At the r²SCAN+rVV10 level, a surface Ta atom (bonded to 10 Ta, and to 2 C and Mg of the adsorbate; 0.3 Å above the adsorbate-free surface's top heavy atom; one of 3 alike) beside reacted MgCp2 (split into C10H8Mg (on Ta) and 2 × H (on Ta)) on clean Ta(110) (surface coverage 0.81 nm⁻²) (remark: other products may be lower) shows a smallest bond length d(Ta–Ta) of 2.82 Å, a largest bonded Ta–Ta distance of 3.47 Å, a length of the shortest tantalum–carbon bond to the adsorbate of 2.33 Å, a length of the longest tantalum–carbon bond to the adsorbed species of 2.58 Å and a distance from surface Ta to the bonded Mg atom of the adsorbate of 3.47 Å.